At the the study of a defect (r²SCAN, against HSE06's band edges) level, substitutional Zr on the Mo site (Zr_Mo) in ordered W0.5Mo0.5O3 (No. 38) shows a formation energy of the defect with the Fermi level at mid-gap, under growth conditions that favour it of 3.07 eV.
According to derived from a search for surface states (r²SCAN), BaZn2O3 (No. 71) (remark: may differ on a face or cut of like energy) has a semilocal Eg(surface)/Eg(bulk) of 96 %.
According to r²SCAN, a (010) slab of Zr3SnN (No. 63) has a vacuum work function of 4.68 eV.
At the r²SCAN level, the (113) surface of WMo (Cmmm) shows a vacuum work function of 4.18 eV.
At the r²SCAN level, Zr6C2N (No. 136) shows a surface energy for the energetically favored orientation and termination of 1.79 J m-2 and a work function Φ for the most stable facet and termination of 3.48 eV.
According to r²SCAN+U, Pb3ZrTi2O9 (No. 25) (remark: the crystal is unstable) has a reaction energy for O2 evolution of 4.62 eV per molecule.
According to HSE06, MgGa2GeN4 (No. 121) has a Nv*K* (electrons, HSE06) of 1, a smallest principal electron effective mass (HSE06) of 0.23 m₀, a HSE06 electron effective mass along the heaviest direction of 0.23 m₀, a smallest HSE06 direct gap between the first and second conduction bands near the band edge of 0.99 eV, an assured HSE06 conduction-band complexity factor of 1 and an assured HSE06 electron DOS effective mass of 0.22 m₀.
At the HSE06 level, Rb3Sc2Cl9 (No. 167) shows a calculated smallest direct gap of 5.31 eV.
According to HSE06, La2OSe2 (No. 14) has an average volume per atom of 24.6 Å³/atom.
According to r²SCAN, the (113) surface of TiZn2Ga (P4/mmm) has a vacuum work function of 4.06 eV.
According to HSE06, Ag2MgSiSe4 (No. 82) has a calculated band gap of 2.15 eV.
According to r²SCAN, Na2Pt3Sb (No. 166) has a mass per unit volume of 11.04 g/cm3, a decomposition energy (negative if stable) of -2 meV atom⁻¹, an energy of cohesion of 4.14 eV/atom and a N(EF) of 0.32 per eV per atom.